WC-type NbN(11-20) surface, 8.9 Å film by r2SCAN (remark: doubtful: it includes the strain energy of another functional's geometry) -> surface energy γ 3.20 J/m2
NiAl2(001) surface (space group Immm), 8.0 Å film by LDA -> surface energy γ 1.81 J/m2
TaAl(11-20) surface (space group P-6m2), 8.8 Å film by r2SCAN (remark: doubtful: it includes the strain energy of another functional's geometry) -> surface energy γ 2.24 J/m2
SiO2(010) surface (space group Cc), 13.2 Å film by PET-OMat-S (machine-learned potential) -> surface energy γ 1.75 J/m2 [expt.: SiO2 (amorphous): mean surface energy = 0.27 J/m² (surface enthalpy)]
ordered Al0.5In0.5CuO2(11-20) surface (space group P-3m1), 6.2 Å film by MACE-MPA-0 (machine-learned potential) -> surface energy γ 0.64 J/m2
AlBP2(100) surface (space group C2/m), 17.7 Å film by PET-OMAD-S (machine-learned potential) -> surface energy γ 0.75 J/m2
LaAgO2 (space group R-3m), (11-20) surface, 5.8 Å film by PBE+D3 (remark: doubtful: it includes the strain energy of another functional's geometry) -> surface energy γ 0.94 J/m2
CuSn4(110) surface (space group Ccce), 5.6 Å film by PBE (remark: doubtful: it includes the strain energy of another functional's geometry) -> surface energy γ 0.31 J/m2
GaBNP(11-20) surface (space group R3m), 4.8 Å film by PET-OMAD-S+D3(BJ) (machine-learned potential) -> surface energy γ 1.87 J/m2
IrAl3(11-20) surface (space group P6_3/mmc), 6.4 Å film by PET-OMAD-S (machine-learned potential) -> surface energy γ 1.40 J/m2
ordered Zr0.5Ti0.5O2(100) surface (space group I-4m2), 7.8 Å film by PBEsol (remark: doubtful: it includes the strain energy of another functional's geometry) -> surface energy γ 0.69 J/m2
ordered Sn0.25Ge0.75Se0.5Te0.5(010) surface (space group Cm), 6.2 Å film by PBEsol -> surface energy γ 0.42 J/m2
L12 NbZn3(111) surface, 4.5 Å film by PBE -> surface energy γ 1.48 J/m2
B20 CoSi(001) surface (space group P2_13), 8.8 Å film by WC (remark: doubtful: it includes the strain energy of another functional's geometry) -> surface energy γ 2.33 J/m2
YTiSi (space group P4/nmm), (100) surface, 10.1 Å film by PBE -> surface energy γ 1.58 J/m2
FeCoB(110) surface (space group Fmmm), 3.5 Å film by PBEsol -> surface energy γ 2.95 J/m2